Computed values

[PBEsol] perovskite SrTiO3 with 4 Ca for Sr in 8 formula units, one quasi-random cell, (110) film clamped to the lattice of SrRuO3, space group P1, pseudocubic axes a ≤ b (remark: the same calculation in r2SCAN+rVV10 missed its lab check; the perovskite cell's tilts and polarity may come from its cation order; functionals give different space groups; for one orientation of the dopants; the cell is polar, so this may be a frozen ferroelectric's response; r2SCAN+rVV10 missed a lab check of how strain shifts anatase's soft mode; omits the quantum motion that keeps real SrTiO3 non-polar): soft-mode frequency along a = 46 cm-1, soft-mode frequency along b = 66 cm-1, soft-mode frequency along c = 46 cm-1, soft-mode share of the ionic permittivity along a = 0.54, soft-mode share of the ionic permittivity along b = 0.15, soft-mode share of the ionic permittivity along c = 0.30
[PBEsol] a (110) superlattice of rock-salt SrO and BaO, 2 and 2 cation planes in turn, stress-free, space group Pmmn, pseudocubic axes a ≤ b (remark: the same calculation in r2SCAN+rVV10 missed its lab check): soft-mode frequency along a = 64 cm-1, soft-mode frequency along b = 64 cm-1, soft-mode frequency along c = 110 cm-1, soft-mode share of the ionic permittivity along a = 0.30, soft-mode share of the ionic permittivity along b = 0.30, soft-mode share of the ionic permittivity along c = 0.17